Calculated properties

- Cr$_3$N$_4$Ta$_3$W$_2$ in P4mm: r²SCAN energy of formation -0.65 eV per atom
- In$_4$K in I4/mmm: MACE-MPA-0 (machine-learned potential) energy of formation -0.14 eV per atom
- NbSeTe in P-3m1: PBE+rVV10L (remark: doubtful: it includes the strain energy of another functional's geometry) energy of formation -0.63 eV per atom
- WSeTe in R3m: PBE+rVV10L (remark: doubtful: it includes the strain energy of another functional's geometry) energy of formation -0.26 eV per atom
- Sc$_4$Te$_2$VZr$_2$ in Amm2: PET-MAD-S 1.6 (machine-learned potential) energy of formation -0.62 eV per atom
- GeHfO$_8$SiSn in Imm2: MACE-MPA-0 (machine-learned potential) energy of formation -2.42 eV per atom
- Al$_6$IrNiRh$_3$Ru in Fmmm: PBE energy of formation -0.93 eV per atom
- Mo$_2$O$_{11}$TaV in R3m: PBE+D3(BJ) energy of formation -2.21 eV per atom
- Ni$_6$Pt in C2/m: PBE (remark: doubtful: it includes the strain energy of another functional's geometry) energy of formation 0.00 eV per atom
- ordered AlP$_{0.2}$As$_{0.8}$ in I-4m2: PBEsol energy of formation -0.46 eV per atom
- TaVB4 in Immm: PBEsol (remark: doubtful: it includes the strain energy of another functional's geometry) energy of formation -0.73 eV per atom
- ZrPtS2Te2 in Pm: PET-MAD-S 1.6 (machine-learned potential) (remark: doubtful: it includes the strain energy of another functional's geometry) energy of formation -0.86 eV per atom
- Tl2SrPbI6 in C2/m: AM05 energy of formation -1.25 eV per atom
- matlockite-type BrCaH, two-dimensional (2D) nanosheet, 1 layer: r2SCAN+D4 (remark: doubtful: it includes the strain energy of another functional's geometry) energy of formation -1.60 eV per atom
- ordered Hf$_2$Al$_{0.25}$Ga$_{0.75}$ in P422: AM05 (remark: doubtful: it includes the strain energy of another functional's geometry) energy of formation -0.40 eV per atom
- GeNiPtSi in Pm: PET-OMat-S (machine-learned potential) energy of formation -0.46 eV per atom